{"formula": "beta-Si3N4", "case": "Si_N-Al_Si pair, N site with 3 Si ligands, mean bond length 1.74 Å, net spin moment 1 μB when the charge is -1 and 0 μB when it is -2", "xc": "DD-r2SCAN", "remark": "one charge is never the lowest (negative U); the pair isn't bound at some charges; such barriers missed their lab check, and real ones can be far lower", "classical barrier for electron capture at charge state -1 (configuration-coordinate diagram) [eV]": 1.35, "Eb (Marcus), electron capture, q = -1 [eV]": 0.82, "Marcus barrier for hole capture in charge state -2 [eV]": 2.28}
{"formula": "Si2N2O", "sg": "Cmc21", "case": "Mn_Si, N↑ − N↓ equivalent to 4 μB at q = -1 and 5 μB at q = -2", "xc": "DD-r2SCAN", "remark": "such barriers missed their lab check, and real ones can be far lower", "classical barrier for electron capture at charge state -1 (configuration-coordinate diagram) [eV]": 1.67, "Eb (Marcus), electron capture, q = -1 [eV]": 1.46, "Marcus barrier for hole capture in charge state -2 [eV]": 2.36}